crystal  space group  case  functional  result
cobalt(II) telluride  P4/nmm  two-dimensional (2D) nanosheet, 4L  r2SCAN+rVV10  average nearest-neighbour interatomic distance 2.454 angstrom; thickness between the outermost atoms 21.37 angstrom; avg. interlayer spacing 6.049 angstrom
copper indium sulfide  Pna2_1  (010) slab, 11.6 Å thin film  HSE06  average nearest-neighbour interatomic distance 2.338 angstrom; extent of the slab's atomic coordinates along the surface normal 10.27 angstrom; closest atom–atom distance 2.237 angstrom
CoVSi  P6_3mc  (11-20) slab, 3.9 Å thin film  r2SCAN  average nearest-neighbour interatomic distance 2.307 angstrom; extent of the slab's atomic coordinates along the surface normal 2.499 angstrom; closest atom–atom distance 2.293 angstrom
Ir6VTi5  Immm  (001) slab, 6.1 Å thin film  r2SCAN  average nearest-neighbour interatomic distance 2.596 angstrom; extent of the slab's atomic coordinates along the surface normal 4.492 angstrom; closest atom–atom distance 2.533 angstrom
AgInSe2  R3m  (11-20) surface, 4.3 Å film  r2SCAN  average nearest-neighbour interatomic distance 2.538 angstrom; extent of the slab's atomic coordinates along the surface normal 3.138 angstrom; closest atom–atom distance 2.528 angstrom
cadmium silicon phosphide chalcopyrite  -  (110) slab, 10.0 Å thin film  HSE06  average nearest-neighbour interatomic distance 2.298 angstrom; extent of the slab's atomic coordinates along the surface normal 9.068 angstrom; closest atom–atom distance 2.129 angstrom
ordered CoSn0.5Ge0.5  P2_1/c  (001) slab, 5.4 Å thin film  PBEsol  average nearest-neighbour interatomic distance 2.389 angstrom; extent of the slab's atomic coordinates along the surface normal 4.673 angstrom; closest atom–atom distance 2.318 angstrom
InIrO4  P2/c  (001) slab, 7.9 Å thin film  r2SCAN  average nearest-neighbour interatomic distance 1.940 angstrom; extent of the slab's atomic coordinates along the surface normal 7.086 angstrom; closest atom–atom distance 1.810 angstrom
ordered Ga0.7Al0.3  C2/m  (100) slab, 14.8 Å thin film  PBEsol  average nearest-neighbour interatomic distance 2.697 angstrom; extent of the slab's atomic coordinates along the surface normal 13.71 angstrom; closest atom–atom distance 2.635 angstrom
TaTlSe3  Pnma  (001) slab, 7.4 Å thin film  HSE06  average nearest-neighbour interatomic distance 2.575 angstrom; extent of the slab's atomic coordinates along the surface normal 6.643 angstrom; closest atom–atom distance 2.364 angstrom
Cu2Sb-type manganese aluminum germanide  P4/nmm  (100) slab, 7.7 Å thin film  PBEsol  average nearest-neighbour interatomic distance 2.477 angstrom; extent of the slab's atomic coordinates along the surface normal 6.083 angstrom; closest atom–atom distance 2.439 angstrom
Ni5SnAs2  -  (001) film, about 11 Å thick (on the ordered crystal's own axes), with Sb for the outermost As  PBEsol  average nearest-neighbour interatomic distance 2.400 angstrom; thickness between the outermost atoms 10.72 angstrom; distance from a substituent to the closest unsubstituted atom of the slab 2.577 angstrom
TaAgS2  P63/mmc  (10-10) surface, 5.7 Å film  r2SCAN  average nearest-neighbour interatomic distance 2.412 angstrom; extent of the slab's atomic coordinates along the surface normal 3.700 angstrom; closest atom–atom distance 2.381 angstrom
Cr4V3  R3m  (11-20) slab, 6.1 Å thin film  r2SCAN  average nearest-neighbour interatomic distance 2.420 angstrom; extent of the slab's atomic coordinates along the surface normal 4.141 angstrom; closest atom–atom distance 2.377 angstrom
Bi4In2Ba3  C2/m  (010) slab, 7.4 Å thin film  r2SCAN  average nearest-neighbour interatomic distance 3.147 angstrom; extent of the slab's atomic coordinates along the surface normal 5.503 angstrom; closest atom–atom distance 2.948 angstrom
CsUAuSe3  Cmcm  (110) surface, 4.0 Å film  PBEsol  average nearest-neighbour interatomic distance 2.665 angstrom; extent of the slab's atomic coordinates along the surface normal 2.603 angstrom; closest atom–atom distance 2.452 angstrom
ordered InP0.4As0.6  I-4m2  (100) slab, 6.4 Å thin film  HSE06  average nearest-neighbour interatomic distance 2.586 angstrom; extent of the slab's atomic coordinates along the surface normal 4.812 angstrom; closest atom–atom distance 2.532 angstrom
WHfN  P3m1  (11-20) slab, 4.7 Å thin film  r2SCAN  average nearest-neighbour interatomic distance 2.074 angstrom; extent of the slab's atomic coordinates along the surface normal 3.198 angstrom; closest atom–atom distance 2.035 angstrom
Zn4Au3Mg  C2/m  (010) slab, 3.6 Å thin film  r2SCAN  average nearest-neighbour interatomic distance 2.568 angstrom; extent of the slab's atomic coordinates along the surface normal 4.664 angstrom; closest atom–atom distance 2.463 angstrom
Cu2CdGeS3Te  Cm  (010) surface, 15.8 Å film  HSE06  average nearest-neighbour interatomic distance 2.322 angstrom; extent of the slab's atomic coordinates along the surface normal 15.79 angstrom; closest atom–atom distance 2.142 angstrom
dicalcium cuprate  Immm  (100) slab, 6.5 Å thin film  r2SCAN  average nearest-neighbour interatomic distance 1.994 angstrom; extent of the slab's atomic coordinates along the surface normal 4.725 angstrom; closest atom–atom distance 1.893 angstrom
FrRuF6  R-3m  (11-20) surface, 4.1 Å film  HSE06  average nearest-neighbour interatomic distance 2.019 angstrom; extent of the slab's atomic coordinates along the surface normal 2.588 angstrom; closest atom–atom distance 1.852 angstrom
NiAgF2  R-3m  (11-20) surface, 5.8 Å film  r2SCAN  average nearest-neighbour interatomic distance 2.115 angstrom; extent of the slab's atomic coordinates along the surface normal 4.575 angstrom; closest atom–atom distance 1.869 angstrom
PdSr2  -  (001)-oriented film, about 10 Å thick, with lanthanum in place of the outermost strontium  PBEsol  average nearest-neighbour interatomic distance 3.020 angstrom; thickness between the outermost atoms 9.098 angstrom; distance from a substituent to the closest unsubstituted atom of the slab 2.945 angstrom